DFT results

formula	case	method	remark	TS energy vs. gas-phase reactant [eV]
H₂O₂* → OOH* + H* on Cp-precovered Ir(111) (1.9 Cp/nm²)	supercell area of 1.61 nm²	RPBE//rev-vdW-DF2	the layer has a lower arrangement that the search missed; any barrier to entering the layer is left out	0.47
the reaction Ru(acac)2(CO)2* → Ru(CH3C(O)CHC(CH2)O)(acac)(CO)2* + H* on Ru(10-15) precovered with 8.9 H per nm²	1.69 nm² cell, acac: acetylacetonate	optB88-vdW//rev-vdW-DF2	the same calculation in rev-vdW-DF2 missed its lab check on clean surfaces' barriers; any barrier to entering the layer is left out	-1.65
the reaction SiH3N(CH3)2* → SiH2N(CH3)2* + H* on Si-terminated C54-TiSi2(111) precovered with 8.8 CH3 per nm²	1.36 nm² cell	r²SCAN+rVV10//rev-vdW-DF2	the same calculation in rev-vdW-DF2 missed its lab check on clean surfaces' barriers; the barrier may be far too high, as the path may not begin at the reactant's lowest pose; the surface itself rearranges; the layer rearranges into a higher form than its reference, and a lower one may exist; may include a further rebuilding of the surface	0.64
HCOOH(ads) → HCOO(ads) + H(ads) on Mo(321) at a C₆H₆ precoverage of 1.2 nm⁻²	supercell area of 1.67 nm²	rev-vdW-DF2	this method missed its lab check on clean surfaces' barriers; any barrier to entering the layer is left out	-1.34
reaction Rh(acac)(cod)* → Rh(cyclo[CCH2CH2CHCHCH2CH2CH])(acac)* + H* on Rh(211) precovered with 5.6 CH3 per nm²	1.78 nm² cell, acac: acetylacetonate, cod: 1,5-cyclooctadiene	RPBE//rev-vdW-DF2	-	3.81
TiCl₄(a) → TiCl₃(a) + Cl(a) on Al-terminated Al₃Ti(110) predosed to a coverage of 17.1 H atoms/nm²	supercell area of 1.4 nm²	r²SCAN+rVV10//rev-vdW-DF2	the same calculation in rev-vdW-DF2 missed its lab check on clean surfaces' barriers; the search may have missed a lower arrangement of the layer	-1.39